Crystal  Space group  System  Functional  Remark  Result  experiment
Cu2GeSeTe2  Imm2  -  DFT (r2SCAN)  -  energy of formation -0.2 eV per atom  -
Zr-Ti-Pt-Pd compound ZrTiPt₂Pd₄  P4/mmm  -  HISS  doubtful: the average over energy may be far from the value at the Fermi level itself, and can even change the other way  density of states within about 0.4 eV of the Fermi level 0.205 states/eV per atom  -
strontium rhodium gold nitride (Sr₂RhAuN)  P4/mmm  As substitutional on N, 1 in 6  DFT (PBEsol)  -  density of states within about 0.4 eV of the Fermi level 0.388 states/eV per atom  -
Br₂Cl₄GeRb₂  I4/mmm  neutral Ge vacancy, 36-atom cell  DFT (r2SCAN)  -  computed widest gap near the Fermi level 1.232 eV; computed gap between filled and empty levels 1.232 eV  -
magnesium cadmium zinc selenide (Mg₂CdZnSe₄)  I4̄2m  (100) surface plane, 5.9 Å film  HISS  -  computed band gap 2.0 eV  -
S₃Sc₆Se₂(010) surface  C2/m  11.0 Å film  hybrid DFT (HSE06)  doubtful: it includes the strain energy of another functional's geometry  surface energy 1.0 J/m²  -
Ag4SnSiS2Te4  Cm  -  hybrid DFT (HSE06)  -  computed band gap 0.8 eV  -
zirconium niobium carbide (Zr₄NbC₄)  I4/m  -  PET-OMat-S (machine-learned potential)  without LO-TO splitting  top optical phonon 633 cm⁻¹  -
calcium arsenide (CaAs₂)  P2₁/m  (010) surface plane, 9.4 Å film  WC  -  computed band gap 0.0 eV  -
TiRh2Al  I4/mmm  (100) surface, 8.2 Å film  DFT (r2SCAN)  -  surface energy 2.3 J/m²  -
silver copper tin selenide (AgCu₂SnSe₄)  I4̄2m  neutral Sn vacancy, 32-atom cell  DFT (r2SCAN)  -  mean outward shift of the defect site's first shell of neighbours -0.149 Å; largest shift of a host atom 0.262 Å  -
S₅SeTa₂W  Cm  P substitutional on S (site 3 of 3), 1 in 20  r2SCAN+SOC  -  density of states within about 0.4 eV of the Fermi level 0.493 states/eV per atom  -
Ti3Cr2Si3  P63/mcm  V substituting for Ti, 1 in 12  DFT (r2SCAN)  -  lattice constant a 7.204 Å; lattice constant c 4.792 Å; mean distance from the doped site to its 15 nearest neighbours 2.841 Å; change in volume per atom -0.730 %  -
IrRuO4  P21/c  -  AM05  doubtful: it includes the strain energy of another functional's geometry  energy of mixing from RuO2 and IrO2 in the Pa-3 structure -10.60 meV/atom  -
lanthanum gold arsenide (LaAuAs)  P3m1  (112̄0) surface plane, 4.4 Å film  hybrid DFT (HSE06)  doubtful: it includes the strain energy of another functional's geometry  surface energy 0.9 J/m²  -
Sn5Ge2Si5  Pm  -  hybrid DFT (HSE06)  -  energy of formation 0.2 eV per atom  -
magnesium zinc telluride (MgZnTe₂)  Pna2₁  (010) surface plane, 8.9 Å film  vdW-DF3-opt2  doubtful: it includes the strain energy of another functional's geometry  surface energy 0.4 J/m²  -
HfTa3Si2  Fmm2  (110) surface, 6.6 Å film  DFT (r2SCAN)  -  work function 3.9 eV  -
Pd2CuAl4  P4/mmm  -  hybrid DFT (HSE06)  -  density of states within about 0.4 eV of the Fermi level 0.257 states/eV per atom  -
FSbSrZn  P4/nmm  neutral F vacancy, 32-atom cell, from the pure elements  SevenNet-0+D3(BJ) (machine-learned potential)  -  defect formation energy 5.4 eV  -
CN₂Ti₂V  I4mm  neutral vanadium vacancy, 30-atom cell  DFT (r2SCAN)  -  density of states within about 0.4 eV of the Fermi level 0.328 states/eV per atom  -
PdIn  Pm-3m  Cr substituting for Pd, 1 in 16  AM05  doubtful: it includes the strain energy of another functional's geometry  substitution energy 2.2 eV  -
VInF3  C2/m  (110) surface, 11.1 Å film  r2SCAN+D3(BJ)-ATM  doubtful: it includes the strain energy of another functional's geometry  surface energy 0.4 J/m²  -
AsGa₃InN₃(010) surface  Cm  7.0 Å film  hybrid DFT (HSE06)  -  electron affinity 4.1 eV  -
AsS₆Sb₃  Pmc2₁  -  vdW-DF2  -  energy of formation -0.3 eV per atom  -
strontium arsenide (SrAs)  P6̄m2  (112̄0) surface plane, 12.0 Å film  r2SCAN+SOC  doubtful: it includes the strain energy of another functional's geometry  surface energy 0.9 J/m²  -
strontium magnesium chromium nitride (SrMg₂CrN₄)  Pmn2₁  S substitutional on N (site 1 of 3), 1 in 16  r2SCAN+rVV10  -  substitution energy -0.6 eV  -
IrBiS  Pca21  -  DFT (PBEsol)  -  mean electron mass 0.86 electron masses  -
nickel boride (Ni₃B)  I4̄  -  DFT (r2SCAN)  -  computed band gap 0.0 eV  Ni3B (Pnma): band gap 0 eV (a metal, no gap)
AuAg5Zn6  C2/m  (100) surface, 20.3 Å film  DFT (r2SCAN)  -  mean distance to the nearest neighbour 2.700 Å; distance between the film's outermost nuclei 18.47 Å; shortest distance between two atoms 2.654 Å  -
vanadium gallium oxide (VGaO₃)  Cmcm  (110) surface plane, 9.0 Å film  hybrid DFT (HSE06)  not the ground state; doubtful: the cell's symmetry or starting geometry may have kept it from a lower structure  net moment 0.3 μB per atom  -
barium copper arsenide (BaCuAs)  P2₁3  (001) surface plane, 9.9 Å film  mTASK  -  electron affinity 0.7 eV  -